{"formula": "AgGaOS", "sg": "P1, #1", "case": "P1 ordered phase, 60% dissimilar pairs", "xc": "HSE06 hybrid DFT", "remark": "doubtful: it includes the strain energy of another functional's geometry", "energy relative to the I212121 ordering [meV atom⁻¹]": 1.653}
{"formula": "AlCuSTe", "sg": "Pmm2, #25", "xc": "B1WC", "remark": "doubtful: it includes the strain energy of another functional's geometry", "energy relative to the I212121 ordering [meV atom⁻¹]": 9.055}
{"formula": "SSeTi", "sg": "Cc, #9", "xc": "PET-OMAD-S (machine-learned potential)", "energy relative to the I212121 ordering [meV atom⁻¹]": 0.738}
{"formula": "AsCdPSn", "sg": "Ama2, #40", "case": "C2 ordered phase, 58% dissimilar pairs", "xc": "SG4", "remark": "doubtful: it includes the strain energy of another functional's geometry", "energy relative to the I212121 ordering [meV atom⁻¹]": 2.482}
{"formula": "MgSiAsP", "sg": "Cc", "case": "P1 order with 67% unlike pairs", "xc": "SevenNet-0 (machine-learned potential)", "energy relative to the I212121 ordering [meV atom⁻¹]": -0.670}